DFT-r2SCAN gives Fe3Ni2 (P4/mmm) a formation energy of -0.07 eV/atom.
DFT-r2SCAN gives tetragonal ordered BeSe0.5S0.5 (P-4m2, no. 115) a formation energy of -1.06 eV/atom.
DFT-r2SCAN gives orthorhombic MgPdAl (Imma, no. 74) a formation energy of -0.65 eV/atom.
DFT-r2SCAN gives rhombohedral Mn6Fe7 (R3m, no. 160) a formation energy of 0.07 eV/atom.